Simulation summary

At the r2SCAN level, an O atom (bonded to 1 In and 2 Ga; 3.39 Å from the defect) at interstitial H (charge -1; as a hydroxyl; nearest metals Zn at 2.1 Å, Ga at 2.3 Å, Ga at 2.5 Å, In at 2.9 Å and In at 3.2 Å) in a-InGaZnO4 cooled at a rate of 270 × 10¹² K/s (remark: such values missed their lab check; a learned potential made the glass; metals trap two of the electrons, and in HSE06 such forms are almost never as stable as charge +1; includes a lasting rearrangement of the glass) shows a quadrupole coupling C_Q of ¹⁷O of 6.46 MHz and a field-gradient asymmetry η of 0.36.